Simulation summary

PBEsol predicts that YBC (P-6m2) has a density of states N(E) averaged over approximately EF ± 0.4 eV of 0.127 states/eV per atom and a largest normal-mode wavenumber at the simulation cell's Brillouin-zone center of 816.4 1/cm.
HISS gives Al4N2AsSb (Pmm2) a density of states N(E) averaged over approximately EF ± 0.4 eV of 0.137 states/eV per atom.
LDA gives Sn2Co (Fm-3m) a density of states N(E) averaged over approximately EF ± 0.4 eV of 0.632 states/eV per atom.
HSE06 predicts that FeSi2 (Fmmm) has a density of states N(E) averaged over approximately EF ± 0.4 eV of 0.165 states/eV per atom and a largest on-site spin moment of 1.938 Bohr magnetons.
HSE06 gives Pd4Ru2Sc3Zr3 (I4/mmm) a density of states N(E) averaged over approximately EF ± 0.4 eV of 0.490 states/eV per atom.
PBEsol predicts that Sn4Mn4InLi3 (I4mm) has a density of states N(E) averaged over approximately EF ± 0.4 eV of 0.609 states/eV per atom, a spin polarisation near the Fermi level of -26.55 %, a largest normal-mode wavenumber at the simulation cell's Brillouin-zone center of 333.7 1/cm and a largest on-site spin moment of 2.550 Bohr magnetons.
r²SCAN gives NbTa5C3 (Cm) a density of states N(E) averaged over approximately EF ± 0.4 eV of 0.367 states/eV per atom, a largest normal-mode wavenumber at the simulation cell's Brillouin-zone center of 680.3 1/cm and a mixing energy relative to Nb2C and Ta2C in the P-31m structure of -1.127 meV per atom.
HSE06 gives VMo3Cu4Al4 (I4mm) a density of states N(E) averaged over approximately EF ± 0.4 eV of 0.319 states/eV per atom.
optB88-vdW gives Hg7S2Se2Te3 (C2/m) a density of states N(E) averaged over approximately EF ± 0.4 eV of 0.443 states/eV per atom.
SG4 gives InNiRhSc (Imm2) a density of states N(E) averaged over approximately EF ± 0.4 eV of 0.646 states/eV per atom.
revTPSS gives Sn2ZrHfSe8 (P-1) a density of states N(E) averaged over approximately EF ± 0.4 eV of 0.271 states/eV per atom.
SCAN gives HfScTa2Ga2 (Imma) a density of states N(E) averaged over approximately EF ± 0.4 eV of 0.722 states/eV per atom.
LDA predicts that Nb2Ag (P4/nmm) has a density of states N(E) averaged over approximately EF ± 0.4 eV of 0.871 states/eV per atom.
HSE06 gives LaYCu2In6 (Amm2) a density of states N(E) averaged over approximately EF ± 0.4 eV of 0.232 states/eV per atom, a largest normal-mode wavenumber at the simulation cell's Brillouin-zone center of 228.4 1/cm and a mixing energy relative to LaCuIn3 and YCuIn3 in the I4mm structure of 3.713 meV per atom.
PBEsol predicts that Ti6CdLi2C3 (Cm) has a density of states N(E) averaged over approximately EF ± 0.4 eV of 0.699 states/eV per atom, a spin polarisation near the Fermi level of -2.73 %, a Voigt–Reuss–Hill shear modulus of 26.35 GPa, a modulus of elasticity (Hill average) of 71.93 GPa, a largest normal-mode wavenumber at the simulation cell's Brillouin-zone center of 687.4 1/cm and a largest on-site spin moment of 0.066 Bohr magnetons.
BEEF-vdW gives MgHg3Ir2Cu6 (R3m) a density of states N(E) averaged over approximately EF ± 0.4 eV of 0.435 states/eV per atom and a mixing energy relative to Mg2IrCu3 and Hg2IrCu3 in the R-3m structure of -16.72 meV per atom.
PBEsol gives AlCuMo (P4/nmm) a density of states N(E) averaged over approximately EF ± 0.4 eV of 0.423 states/eV per atom and a largest normal-mode wavenumber at the simulation cell's Brillouin-zone center of 309.4 1/cm.
TM predicts that TaC (P-62m) has a density of states N(E) averaged over approximately EF ± 0.4 eV of 0.524 states/eV per atom.
HISS gives Ru2SrSiP (I4mm) a density of states N(E) averaged over approximately EF ± 0.4 eV of 0.308 states/eV per atom.
r²SCAN predicts that InAl3N2PAs (Pmm2) has a density of states N(E) averaged over approximately EF ± 0.4 eV of 0.110 states/eV per atom, a largest normal-mode wavenumber at the simulation cell's Brillouin-zone center of 587.2 1/cm and a mixing energy relative to In4N2PAs and Al4N2PAs in the Pmm2 structure of -4.865 meV per atom.
AM05 predicts that Sc3Pt2Ga (Immm) has a density of states N(E) averaged over approximately EF ± 0.4 eV of 0.580 states/eV per atom.
PBEsol predicts that W3V (I4/mmm) has a density of states N(E) averaged over approximately EF ± 0.4 eV of 0.450 states/eV per atom.
optPBE-vdW gives OsNb11 (Immm) (P = 12 GPa) a density of states N(E) averaged over approximately EF ± 0.4 eV of 1.053 states/eV per atom.
HSEsol predicts that Au3V (R-3m) has a density of states N(E) averaged over approximately EF ± 0.4 eV of 0.377 states/eV per atom, a spin polarisation near the Fermi level of 8.81 % and a largest on-site spin moment of 2.727 Bohr magnetons.